Computed values

crystal	space group	case	method	remark	result
Be2SnSiP4	I-4	(100) surface, 13.1 Å film	SCAN+rVV10	-	ionization potential (IP) 5.2 eV
MnGeS4	C2/m, No. 12	free-standing 2D crystal, 1L	rVV10	-	total magnetic moment per atom 0.5 μ_B/atom
laurionite-type BaHOCl(010) surface	-	4.8 Å thick layer	vdW-DF-cx	-	CBM depth below vacuum 0.8 eV
CaCr2HfO6	R3, No. 146	Mn(Cr) center (site 1 of 2), 1 of 8 replaced	HSE	doubtful: it includes the strain energy of another functional's geometry	substitution energy 1.5 eV
AlSCl	-	neutral Cl(S) center in a sheet, 36-atom cell, μ_i = μ_i(pure element)	mBEEF	doubtful: it includes the strain energy of another functional's geometry	formation energy 2.8 eV
ScIn3Al4N8	C2, No. 5	C(N) center (site 1 of 4), 1 of 16 replaced	HSE	-	calculated maximum gap around the Fermi energy 1.088 eV; calculated highest occupied to lowest unoccupied eigenvalue gap 0.883 eV; total spin magnetic moment of the cell 1 μ_B; max. atomic spin moment m_s 0.416 μ_B
NbCoP(10-10) surface	P-62m, No. 189	20.8 Å thick layer	HSE	-	density of electronic states g(E) within roughly 0.2 eV on either side of the Fermi level 0.574 states/eV per atom
CuMn2GeO6	R3, No. 146	-	r²SCAN	-	total magnetic moment per atom 0.7 μ_B/atom